Simulation summary

crystal; space group; case; method; remark; result
(211)-oriented tetragonal Ag7CuTa4Nb4O24 surface; I4mm; -; r²SCAN; perhaps lowered by a distortion; γ_surf 0.95 J m⁻²
Ni(NO3)2·2H2O; P21/c; (100) surface; r2SCAN+U+rVV10; -; ionisation energy 7.47 eV
Ag3PbP7; P21/m; -; r²SCAN; -; volume per atom 21.0 Å^3/atom
orthorhombic ZnIn2SnO6; Ibca; -; r2SCAN+rVV10; -; "crystallographic density D_x 6.90 g/cm^3; E_compound − E_competing phases 31 meV per atom; cohesive energy (E_coh) 4.60 eV per atom"
monoclinic Ag2ZnSnSe3S; Cm; -; HSE06+D3; -; magnetic moment 0.00 μ_B/atom
(10-10)-oriented trigonal Ti8Hg4CN3 surface; P-3m1; -; r²SCAN; -; γ_surf 1.68 J m⁻²
CuCd2GaSe4; I-42m; -; HSE06 with spin-orbit coupling; -; computed VBM–CBM gap 1.25 eV
(010)-oriented orthorhombic Tm2AlSi2 surface; Immm; -; r²SCAN; -; γ_surf 1.32 J m⁻²
triclinic bismuth niobate; P-1; Na_i; the study of a defect (r2SCAN, against HSE06's band edges, with one trapped carrier's self-interaction removed); -; "E_f(defect) at E_F = (E_V + E_C)/2 for the most favorable chemical potentials 1.14 eV; interstitial formation energy at mid-gap (elemental reference) -1.08 eV"
(11-1)-oriented monoclinic Ag2HgSnTeS3 surface; Cm; -; r2SCAN+rVV10; perhaps lowered by a distortion; γ_surf 0.43 J m⁻²
monoclinic TlGeF5; C2/c; -; HSE; -; computed VBM–CBM gap 5.63 eV
(100)-oriented tetragonal AgZn2InTe4 surface; I-4; slab: large; the study of adsorption in HSE06 (starting from r2SCAN+rVV10's structures); -; HSE06 adsorption energy of CO -0.08 eV
La5ScIn6; Immm; -; r²SCAN; -; volume per atom 29.4 Å^3/atom
tetragonal terbium thiophosphate; I41/acd; -; HSE; 4f moments left out; magnetic moment 0.00 μ_B/atom
Ca2RhZn3; R-3m; -; r2SCAN+rVV10; -; "degree of elongation of the equilibrium particle shape 1.09; flatness of the Wulff polyhedron 1; largest {hkl} Wulff area fraction 29 %; weighted surface energy of the Wulff shape 1.065 J m⁻²; energy of formation for a particle 5 nanometres in size -0.253 eV per atom; degree of sphericity of the equilibrium crystal habit 0.97"
tetragonal BaLaSn; I4/mmm; -; r²SCAN; -; "shear modulus 19 GPa; tensile modulus 47 GPa"